DFT (PBE) gives FeCo7 (Cmm2) (+2% uniaxial strain along [010]) a cell length a of 4.965 Å, a unit cell dimension b of 8.293 Å, a lattice constant c of 4.298 Å, a ρ_calc of 8.790 g cm⁻³, a ⟨dNN⟩ of 2.475 Å and a smallest first-neighbour distance of cobalt of 2.473 Å.
DFT (PBE) gives SnGeSi2O8 (P1, No. 1) (under uniaxial strain of +0.8% in the [001] direction) a cell length a of 5.348 Å, a unit cell dimension b of 5.565 Å, a lattice constant c of 7.385 Å, a ρ_calc of 2.930 g cm⁻³, a ⟨dNN⟩ of 1.680 Å and a smallest first-neighbour distance of tin of 1.935 Å.
DFT (PBE) gives CoNi5Al6 (P2/m, No. 10) a cell length a of 6.433 Å, a unit cell dimension b of 2.897 Å, a lattice constant c of 8.152 Å, a ρ_calc of 5.916 g cm⁻³, a ⟨dNN⟩ of 2.491 Å and a β angle of the conventional unit cell of 108.2 deg.
PBE+U predicts that V2AgF8 (P21/c, No. 14) has a cell length a of 5.934 Å, a unit cell dimension b of 12.07 Å, a lattice constant c of 5.368 Å and a β angle of the conventional unit cell of 115.7 deg.